According to MACE-MPA-0 (machine-learned potential), WSO6 [P4/mmm] has a B0 of 195 GPa.

At the SevenNet-0 (machine-learned potential) level, PtCoFe₂B₂ [Cm] shows a B0 of 226 GPa.

According to MACE-MPA-0 (machine-learned potential), CoFeMn [I4mm] has a B0 of 94 GPa.

At the PET-OMat-S (machine-learned potential) level, AuCoTe₄ [P2₁/c] shows a B0 of 64 GPa.

According to PET-OMAD-S (machine-learned potential), ZrSi₅N₈ [F4̄3m] has a B0 of 282 GPa.

According to PBE+D3(BJ), Al₄PN₃ [P4̄3m] has a B0 of 152 GPa.

At the MACE-MPA-0 (machine-learned potential) level, CdB2TiO6 [R-3] shows a B0 of 128 GPa.

According to PBEsol, ordered Ta₀.₅Nb₀.₅ [Cmmm] has a B0 of 194 GPa.

According to PET-MAD-S 1.6 (machine-learned potential), TiNbGeSi₃ [C2] has a B0 of 142 GPa.

According to r2SCAN, Al₂GaInN₄ [P4̄m2] has a B0 of 188 GPa.

At the PBE level, RuNiAl2 [P4/mmm] shows a B0 of 178 GPa.

At the MACE-MPA-0 (machine-learned potential) level, ZrZn₄Sb₂As₂ [P4/mmm] shows a B0 of 60 GPa.

At the MACE-MPA-0 (machine-learned potential) level, Co₇Cu [P4/mmm] shows a B0 of 191 GPa.

At the PBE level, Ga6Sb5Bi [P-4m2] shows a B0 of 43 GPa.

According to GFN1-xTB (tight binding), Ga5AlN6 [Cm] has a B0 of 98 GPa.

According to PBE, Ti₂AgLaO₆ [P4/mmm] has a B0 of 184 GPa.

At the PET-OMAD-S (machine-learned potential) level, ScGaN2 [P3m1] shows a B0 of 155 GPa.

At the PET-OMat-S+D3(BJ) (machine-learned potential) level, ordered In₀.₄Ga₀.₆Sb [I4̄m2] shows a B0 of 46 GPa.

According to PET-MAD-S 1.6 (machine-learned potential), CrTiBi₂O₈ [I4̄] has a B0 of 124 GPa.

At the MACE-MPA-0 (machine-learned potential) level, Al₅IrCo [Cm] shows a B0 of 119 GPa.

At the MACE-MPA-0 (machine-learned potential) level, B₂AsSb [P4̄m2] shows a B0 of 129 GPa.

At the SevenNet-l3i5 (machine-learned potential) level, Hg4Se3Te [P3m1] (on the lattice of Cd4Se3Te) shows a B0 of 44 GPa.

At the PBE level, AgCo3 [Pm-3m] (on the lattice of RhCo3) shows a B0 of 216 GPa.

At the MACE-MPA-0 (machine-learned potential) level, WNbCSi [P4/mmm] shows a B0 of 181 GPa.